| Formula | Space group | Theory | Remark | Result |
|---|---|---|---|---|
| TaTi3Mo4 intermetallic | Pmmm, orthorhombic | DFT (PBEsol) | - | shear modulus (Hill average) 33.28 GPa; Young's modulus (Hill average) 94.56 GPa; Poisson's ratio (Hill average) 0.421; longitudinal speed of sound in a polycrystal 5.075 km/s; transverse speed of sound in a polycrystal 1.877 km/s; elastic Debye temperature 254.1 K |
| Co3Al2 | R-3m | MACE-MPA-0 (machine-learned potential) | - | shear modulus (Hill average) 40.47 GPa; Young's modulus (Hill average) 110.0 GPa; elastic constant C11 218.1 GPa; elastic constant C12 125.1 GPa; elastic constant C13 53.89 GPa; elastic constant C33 270.8 GPa |
| ScOF | Pnma, orthorhombic | PET-OMAD-S (machine-learned potential) | - | shear modulus (Hill average) 70.01 GPa; Young's modulus (Hill average) 179.7 GPa; Poisson's ratio (Hill average) 0.283; longitudinal speed of sound in a polycrystal 7.587 km/s; transverse speed of sound in a polycrystal 4.173 km/s; elastic Debye temperature 622.5 K |
| Ca2PtH4 (calcium platinum hydride) | I4/mmm, tetragonal | DFT (PBEsol) | - | shear modulus (Hill average) 38.52 GPa; Young's modulus (Hill average) 94.95 GPa; elastic constant C11 108.2 GPa; elastic constant C12 31.43 GPa; elastic constant C13 32.96 GPa |
| rhombohedral perovskite AlBiO3 | - | DFT (PBEsol) | - | shear modulus (Hill average) 81.96 GPa; Young's modulus (Hill average) 206.1 GPa; elastic constant C11 308.6 GPa; elastic constant C12 121.9 GPa; elastic constant C13 52.47 GPa; elastic constant C33 232.8 GPa |
| PbB2ZrS5O | P1, triclinic | DFT (PBEsol) | - | shear modulus (Hill average) 18.62 GPa; Young's modulus (Hill average) 48.75 GPa; highest zone-centre vibration of the computed cell 1213 cm⁻¹; energy of mixing from PbB2ZrO6 and PbB2ZrS6 in the R-3 structure -0.428 meV/atom; Poisson's ratio (Hill average) 0.309; longitudinal speed of sound in a polycrystal 4.022 km/s |
| MgAu2SiO4 | C2/m, monoclinic | DFT (PBEsol) | - | shear modulus (Hill average) 67.59 GPa; Young's modulus (Hill average) 179.3 GPa; Poisson's ratio (Hill average) 0.326; longitudinal speed of sound in a polycrystal 5.272 km/s; transverse speed of sound in a polycrystal 2.677 km/s |
| Mg7In intermetallic | P-6m2, hexagonal | PET-MAD-S 1.6 (machine-learned potential) | - | shear modulus (Hill average) 20.45 GPa; Young's modulus (Hill average) 52.41 GPa; elastic constant C11 68.64 GPa; elastic constant C12 29.51 GPa; elastic constant C13 23.78 GPa; elastic constant C33 68.51 GPa |
| Ca2La2Zn intermetallic | Cmcm, orthorhombic | SevenNet-0 (machine-learned potential) | - | shear modulus (Hill average) 8.43 GPa; Young's modulus (Hill average) 22.68 GPa; highest zone-centre vibration of the computed cell 131.8 cm⁻¹; energy of mixing from Ca4Zn and La4Zn in the I4/mmm structure 42.40 meV/atom; Poisson's ratio (Hill average) 0.346; longitudinal speed of sound in a polycrystal 2.940 km/s |
| ordered Cs0.5Na0.5CdAs | P-3m1, trigonal | DFT (PBEsol) | - | shear modulus (Hill average) 16.54 GPa; Young's modulus (Hill average) 42.16 GPa; elastic constant C11 70.39 GPa; elastic constant C12 21.07 GPa; elastic constant C13 22.37 GPa; elastic constant C33 30.82 GPa |
| Ti3ZnCu2Ga6 intermetallic | C2/m, monoclinic | PET-OMat-S (machine-learned potential) | - | shear modulus (Hill average) 61.10 GPa; Young's modulus (Hill average) 153.9 GPa; highest zone-centre vibration of the computed cell 282.3 cm⁻¹; energy of mixing from TiZnGa2 and TiCuGa2 in the P4/mmm structure -10.15 meV/atom; Poisson's ratio (Hill average) 0.259; longitudinal speed of sound in a polycrystal 5.175 km/s |
| Ta2VFe2Co | C2/m | PET-OMat-S (machine-learned potential) | - | shear modulus (Hill average) 81.93 GPa; Young's modulus (Hill average) 215.3 GPa; highest zone-centre vibration of the computed cell 348.8 cm⁻¹; energy of mixing from Ta2VFe3 and Ta2VCo3 in the R-3m structure -1.125 meV/atom; Poisson's ratio (Hill average) 0.314; longitudinal speed of sound in a polycrystal 4.985 km/s |
| Ti3Mo2Al intermetallic | P4/mmm, tetragonal | EAM (force field) | doubtful: it relaxed to a cell whose proportions differ from the given one's by over 8% | shear modulus (Hill average) 53.56 GPa; Young's modulus (Hill average) 141.2 GPa; elastic constant C11 196.3 GPa; elastic constant C12 104.5 GPa; elastic constant C13 110.1 GPa; elastic constant C33 140.3 GPa |
| Ga2InNSb2 | Cm, monoclinic | PET-OMat-S (machine-learned potential) | - | shear modulus (Hill average) 26.52 GPa; Young's modulus (Hill average) 68.49 GPa; Poisson's ratio (Hill average) 0.291; longitudinal speed of sound in a polycrystal 3.916 km/s; transverse speed of sound in a polycrystal 2.125 km/s; elastic Debye temperature 244.3 K |
| Sn5Si7 (tin silicide) | P3m1, trigonal | DFT (PBEsol) | - | shear modulus (Hill average) 33.14 GPa; Young's modulus (Hill average) 84.51 GPa; elastic constant C11 106.8 GPa; elastic constant C12 43.68 GPa; elastic constant C13 33.30 GPa; elastic constant C33 130.1 GPa |
| In3SeS | P2/m, monoclinic | PET-OMAD-S (machine-learned potential) | - | shear modulus (Hill average) 16.03 GPa; Young's modulus (Hill average) 42.64 GPa; highest zone-centre vibration of the computed cell 190.1 cm⁻¹; energy of mixing from In3Se2 and In3S2 in the R-3m structure 4.581 meV/atom; Poisson's ratio (Hill average) 0.330; longitudinal speed of sound in a polycrystal 3.211 km/s |
| LaLu5WO12 | P1 | DFT (PBEsol) | - | shear modulus (Hill average) 62.86 GPa; Young's modulus (Hill average) 165.4 GPa; Poisson's ratio (Hill average) 0.316; longitudinal speed of sound in a polycrystal 5.027 km/s; transverse speed of sound in a polycrystal 2.607 km/s |
| KIrTe2 (potassium iridium telluride) | P-3m1, trigonal | PET-OMAD-S (machine-learned potential) | - | shear modulus (Hill average) 26.81 GPa; Young's modulus (Hill average) 67.96 GPa; elastic constant C11 107.3 GPa; elastic constant C12 38.62 GPa; elastic constant C13 27.44 GPa; elastic constant C33 59.36 GPa |
| Cs3LaLu2S6 (cesium lanthanum lutetium sulfide) | Cm, monoclinic | DFT (PBEsol) | - | shear modulus (Hill average) 23.41 GPa; Young's modulus (Hill average) 59.56 GPa; Poisson's ratio (Hill average) 0.272; longitudinal speed of sound in a polycrystal 3.766 km/s; transverse speed of sound in a polycrystal 2.107 km/s |
| TaMo2 intermetallic | Cmcm, orthorhombic | PET-OMAD-S (machine-learned potential) | - | shear modulus (Hill average) 84.68 GPa; Young's modulus (Hill average) 226.8 GPa; Poisson's ratio (Hill average) 0.339; longitudinal speed of sound in a polycrystal 5.191 km/s; transverse speed of sound in a polycrystal 2.563 km/s; elastic Debye temperature 339.9 K |
| CdHg2Zn3Se6 (cadmium mercury zinc selenide) | P3m1, trigonal | PET-MAD-S 1.6+D3(BJ) (machine-learned potential) | - | shear modulus (Hill average) 19.82 GPa; Young's modulus (Hill average) 53.07 GPa; elastic constant C11 82.28 GPa; elastic constant C12 38.66 GPa; elastic constant C13 37.33 GPa; elastic constant C33 106.1 GPa |
| Al2In4AsP5 | P3m1, trigonal | PET-MAD-S 1.6 (machine-learned potential) | - | shear modulus (Hill average) 33.21 GPa; Young's modulus (Hill average) 85.60 GPa; elastic constant C11 117.2 GPa; elastic constant C12 46.45 GPa; elastic constant C13 36.95 GPa; elastic constant C33 132.6 GPa |
| CrFe4Pd intermetallic | F-43m, cubic | MACE-MPA-0 (machine-learned potential) | - | shear modulus (Hill average) 93.83 GPa; Young's modulus (Hill average) 242.7 GPa; elastic constant C11 294.9 GPa; elastic constant C12 146.5 GPa; elastic constant C44 109.8 GPa; Poisson's ratio (Hill average) 0.293 |
| GaCdSbTe | R3m, rhombohedral | PET-OMAD-S (machine-learned potential) | - | shear modulus (Hill average) 20.90 GPa; Young's modulus (Hill average) 53.64 GPa; elastic constant C11 71.02 GPa; elastic constant C12 24.43 GPa; elastic constant C13 24.55 GPa; elastic constant C33 82.21 GPa |